crystal	symmetry	functional	net magnetization [μB per atom]
intermetallic MgCu5	R32, No. 155	MS2	0.00
sinoite (disilicon dinitride oxide)	-	r²SCAN+rVV10	0.00
zirconium tantalum carbide ZrTaC	Pnma, No. 62	r²SCAN	0.00
bismuth indium telluride BiIn2Te4	I4/m, No. 87	r²SCAN+rVV10	0.00
BaSeF6	P1, No. 1	r²SCAN	0.00
In4SnS4	Pa-3	HSE06	0.00
pyrochroite manganese(II) hydroxide	P-3m1, No. 164	r²SCAN+U+rVV10	0.00
Ba3(AsO4)2	R-3m	HSE06	0.00